DFT results

scalar-relativistic Hartree-Fock gives a homonuclear pair of neutral manganese atoms in isolation (state: lowest found, energy reference: free atoms) (remark: not checked against measurements) a V(r = 1.1 Å) of 43.91 eV, a V(r = 1.2 Å) of 31.22 eV, a V(r = 1.3 Å) of 23.62 eV, a V(r = 1.4 Å) of 18.18 eV, a V(r = 1.5 Å) of 13.76 eV and a V(r = 1.6 Å) of 10.52 eV.